{"compound": "NiNbAs(100)", "space_group": "No. 62", "system": "film 12.5 angstroms in thickness", "method": "HSE06 hybrid DFT", "remark": "doubtful: it includes the strain energy of another functional's geometry", "surface energy per unit area [J m⁻²]": 2.50}
{"compound": "Tl2HgBr4", "space_group": "C2/m", "system": "(001) surface, 22.2 Å film", "method": "HSE06 hybrid DFT", "surface energy per unit area [J m⁻²]": 0.03}
{"compound": "ZrHf3N3(11-20)", "space_group": "No. 160", "system": "film 4.8 angstroms in thickness", "method": "HSE12s", "remark": "doubtful: it includes the strain energy of another functional's geometry", "surface energy per unit area [J m⁻²]": 2.52}
{"compound": "BaCaPt", "space_group": "P4/nmm", "system": "(100) surface, 4.7 Å film", "method": "r2SCAN meta-GGA", "surface energy per unit area [J m⁻²]": 0.31}
{"compound": "AlIn2As3(010)", "space_group": "No. 44", "system": "film 12.6 angstroms in thickness", "method": "DFT (PBEsol)", "surface energy per unit area [J m⁻²]": 0.56}
{"compound": "CrMo2WN4(11-20)", "space_group": "No. 187", "system": "film 7.0 angstroms in thickness", "method": "BEEF-vdW", "remark": "doubtful: it includes the strain energy of another functional's geometry", "surface energy per unit area [J m⁻²]": 2.38}
{"compound": "Pt5Ti3(110)", "space_group": "No. 123", "system": "film 4.7 angstroms in thickness", "method": "DFT (PBEsol)", "surface energy per unit area [J m⁻²]": 1.72}
{"compound": "SnNb2Hf(010)", "space_group": "No. 11", "system": "film 5.4 angstroms in thickness", "method": "SCAN+rVV10", "remark": "doubtful: it includes the strain energy of another functional's geometry", "surface energy per unit area [J m⁻²]": 2.26}
{"compound": "Zn2STe(11-20)", "space_group": "No. 160", "system": "film 8.1 angstroms in thickness", "method": "PET-OMat-S (machine-learned potential)", "surface energy per unit area [J m⁻²]": 0.17}
{"compound": "VWO4(100)", "space_group": "No. 31", "system": "film 5.6 angstroms in thickness", "method": "HSE06 hybrid DFT", "remark": "doubtful: it includes the strain energy of another functional's geometry", "surface energy per unit area [J m⁻²]": 1.00}
{"compound": "Pt2Hf(101)", "space_group": "No. 139", "system": "film 12.7 angstroms in thickness", "method": "optB88-vdW", "remark": "doubtful: it includes the strain energy of another functional's geometry", "surface energy per unit area [J m⁻²]": 2.13}
{"compound": "NiPdF2(11-20)", "space_group": "No. 166", "system": "film 4.3 angstroms in thickness", "method": "HSE06 hybrid DFT", "remark": "doubtful: it includes the strain energy of another functional's geometry", "surface energy per unit area [J m⁻²]": 0.40}
{"compound": "Zn2MgS3(100)", "space_group": "No. 119", "system": "film 7.7 angstroms in thickness", "method": "AM05", "remark": "doubtful: it includes the strain energy of another functional's geometry", "surface energy per unit area [J m⁻²]": 0.52}
{"compound": "AlBaSiF(100)", "space_group": "No. 129", "system": "film 4.2 angstroms in thickness", "method": "SevenNet-l3i5 (machine-learned potential)", "surface energy per unit area [J m⁻²]": 0.52}
{"compound": "Al5CuY3(10-10)", "space_group": "No. 189", "system": "film 12.0 angstroms in thickness", "method": "DFT-LDA", "remark": "doubtful: it includes the strain energy of another functional's geometry", "surface energy per unit area [J m⁻²]": 1.54}
{"compound": "Rh5Ir3(110)", "space_group": "No. 123", "system": "film 7.6 angstroms in thickness", "method": "MACE-MPA-0 (machine-learned potential)", "surface energy per unit area [J m⁻²]": 2.54}
{"compound": "CrCoO4(110)", "space_group": "No. 63", "system": "film 4.5 angstroms in thickness", "method": "DFT (PBEsol)", "remark": "doubtful", "surface energy per unit area [J m⁻²]": 0.50}
{"compound": "Cu2AgNi(100)", "space_group": "No. 139", "system": "film 9.3 angstroms in thickness", "method": "WC", "remark": "doubtful: it includes the strain energy of another functional's geometry", "surface energy per unit area [J m⁻²]": 1.89}
{"compound": "BiSn3Cu2Au2(11-20)", "space_group": "No. 156", "system": "film 4.3 angstroms in thickness", "method": "DFT (PBEsol)", "surface energy per unit area [J m⁻²]": 0.72}
{"compound": "Ba2OHI(100)", "space_group": "No. 12", "system": "film 18.2 angstroms in thickness", "method": "HSE06 hybrid DFT", "surface energy per unit area [J m⁻²]": 0.30}
{"compound": "Mg3BN3(0001)", "space_group": "No. 176", "system": "film 8.9 angstroms in thickness", "method": "r2SCAN+D4", "surface energy per unit area [J m⁻²]": 0.91}
{"compound": "tetragonal GeP", "space_group": "I4mm", "system": "(110) surface, 12.5 Å film", "method": "r2SCAN meta-GGA", "surface energy per unit area [J m⁻²]": 0.60}
{"compound": "CuAl2-type NiTa2(100)", "system": "film 12.3 angstroms in thickness", "method": "WC", "remark": "doubtful: it includes the strain energy of another functional's geometry", "surface energy per unit area [J m⁻²]": 3.29}
{"compound": "HgAg2SiS3Se(010)", "space_group": "No. 8", "system": "film 11.8 angstroms in thickness", "method": "PET-MAD-S 1.6 (machine-learned potential)", "surface energy per unit area [J m⁻²]": 0.32}